Computed values

formula & symmetry & system & experiment & functional & remark & result \\
\hline
As1 Cu1 O7 Tc1 & P-1 & - & - & r2SCAN+U+rVV10 & - & maximum atomic magnetic moment μ$_{max}$ 0.73 μB; spontaneous magnetization 0.00 T; E(lowest non-FM order) − E(FM) -4 meV per magnetic atom \\
CdIn$_{35}$Bi$_{35}$O & Pm, No. 6 & (001) slab & - & r2SCAN+rVV10 & - & specific surface energy 0.30 J/m² \\
MoTeO$_{6}$ & R-3, No. 148 & - & - & DFT (r2SCAN) & - & bulk elastic modulus 78 GPa \\
Ba$_{2}$CdSnO$_{5}$ & Ima2, No. 46 & - & - & hybrid DFT (HSE06) & - & calculated E$_{g}$ 2.27 eV \\
perovskite NdCuO$_{3}$ & Pnma, No. 62 & - & - & DFT (r2SCAN) & 4f moments left out & maximum atomic magnetic moment μ$_{max}$ 0.73 μB; spontaneous magnetization 0.00 T; E(lowest non-FM order) − E(FM) -115 meV per magnetic atom \\
PdSn$_{2}$ & P4/mbm, No. 127 & (001) slab & - & DFT (r2SCAN) & - & WF 4.43 eV \\
Cs$_{4}$CaI$_{6}$ & R-3c, No. 167 & - & - & hybrid DFT (HSE06) & - & calculated minimum direct band gap 4.90 eV \\
D019 Co$_{3}$Pt & - & (0001) slab, slab: large & - & RPBE & - & DFT (RPBE) adsorption energy for O* 0.15 eV \\
RaBa$_{14}$Bi$_{6}$In$_{6}$UO$_{42}$ & R-3, No. 148 & - & - & r2SCANh & - & mean atomic volume 15.6 A^3/atom \\
(NH$_{4}$)$_{2}$Mo$_{7}$S$_{14}$·2NH$_{3}$ & Pm, No. 6 & - & - & r2SCAN+rVV10 & - & mean atomic volume 14.2 A^3/atom \\
Ti$_{3}$WC$_{4}$ & P6$_{3}$/mmc, No. 194 & (10-10) slab & - & DFT (r2SCAN) & - & specific surface energy 2.54 J/m² \\
HfVO$_{5}$ & P2/c, No. 13 & - & - & r2SCAN+U & the magnetic order is undecided & maximum atomic magnetic moment μ$_{max}$ 0.73 μB; spontaneous magnetization 0.00 T; E(lowest non-FM order) − E(FM) -1 meV per magnetic atom \\
Sc2NiGe6 & C2/m & (001) surface, no spin & - & r2SCAN+rVV10 & - & WF 4.87 eV \\
ScTa$_{28}$Sb$_{4}$Se$_{4}$ & P-42m, No. 111 & - & - & DFT (r2SCAN) & - & calculated E$_{g}$ 0.00 eV \\
FePd6 & C2/m & - & - & DFT (r2SCAN) & - & net spin moment 0.77 μB/atom \\
AgBO$_{2}$ & Cc, No. 9 & - & - & DFT (r2SCAN) & - & net spin moment 0.00 μB/atom \\
CdSe & P6$_{3}$/mmc, No. 194 & - & CdSe (P63mc): cohesive energy = 484 kJ/mol (heats of formation); CdSe (hexagonal, P63mc): density = 5.67 g/cm³ & r2SCAN+rVV10 & - & volumetric mass density 5.87 g/cm^3; energy above the lowest-energy combination of other phases 87 meV/atom; cohesive energy per atom 2.65 eV/atom \\
Dy$_{2}$CF$_{2}$ & P4/nmm, No. 129 & - & - & hybrid DFT (HSE06) & 4f levels left out & calculated E$_{g}$ 0.00 eV \\
SiS$_{2}$F$_{12}$ & R-3, No. 148 & - & - & r2SCAN+rVV10 & - & mean atomic volume 12.9 A^3/atom \\
Bi$_{4}$Si$_{3}$S$_{12}$ & I-43d, No. 220 & - & - & r2SCAN+rVV10 & - & net spin moment 0.00 μB/atom \\
Ti$_{2}$SbTe$_{2}$ & P6$_{3}$/mmc, No. 194 & - & - & DFT (r2SCAN) & - & shear modulus μ 18 GPa; E 46 GPa \\
Pb$_{4}$La$_{2}$O$_{7}$ & C2/m, No. 12 & element: O, temperature: 1200, vacancies: 2 & - & PET-MAD corrected by r2SCAN, by classical dynamics & from a line fitted to a curved Arrhenius plot & activation energy for O diffusion with 2% O vacancies from MD with a DFT-corrected potential 0.85 eV \\
AgIn$_{2}$PN$_{4}$ & Pmn2$_{1}$, No. 31 & (110) slab & - & the study of adsorption in HSE06 (starting from r2SCAN's structures) & - & energy of sulfur adsorption with the Heyd–Scuseria–Ernzerhof (HSE06) functional -0.26 eV \\
Ti4In2N & I41/amd & - & - & DFT (r2SCAN) & - & bulk elastic modulus 135 GPa \\
WGa2 & Cmcm & - & - & DFT (r2SCAN) & - & mean atomic volume 15.1 A^3/atom \\
Tl$_{2}$SrTi$_{2}$O$_{6}$ & I4/mmm, No. 139 & - & - & DFT (PBEsol) & - & formation energy per atom -2.43 eV/atom \\
ZnSnP$_{2}$ & P31m, No. 157 & - & ZnSnP2 (I-42d): formation enthalpy = -86.6 kJ/mol & r2SCAN+rVV10 & - & formation energy per atom -0.24 eV/atom \\
Cd3SbI3 & Cmc21 & - & - & r2SCAN+rVV10 & - & formation energy per atom -0.45 eV/atom \\
NbIrPt$_{6}$B & P4/mcc, No. 124 & (103) slab & - & r2SCAN+rVV10 & - & specific surface energy 1.97 J/m² \\
NaGdGe$_{38}$Se$_{32}$S$_{8}$ & P1, No. 1 & - & - & DFT (r2SCAN) & the magnetic order is undecided & maximum atomic magnetic moment μ$_{max}$ 6.97 μB; spontaneous magnetization 0.04 T; E(lowest non-FM order) − E(FM) 0.0 meV per magnetic atom \\
NaMg$_{4}$Ti & Pmma, No. 51 & - & - & r2SCAN+rVV10 & - & net spin moment 0.00 μB/atom \\
SrIrTlH$_{6}$ & F-43m, No. 216 & (110) slab & - & DFT (r2SCAN) & - & specific surface energy 0.29 J/m² \\